Computed values

crystal & space group & case & method & remark & result \\
\hline
C$_2$CrTi & R$\bar{3}$m, No. 166 & neutral V$_\text{Ti}$ defect, 28-atom cell & DFT (PBEsol) & - & density of states within about 0.4 eV of the Fermi level 0.497 states/eV per atom \\
AsIn$_3$P$_2$ & P3m1, No. 156 & neutral In$_\text{P}$ defect (site 2 of 4), 36-atom cell, from the pure elements & PBE+D3 & doubtful: it includes the strain energy of another functional's geometry & formation energy 2.81 eV \\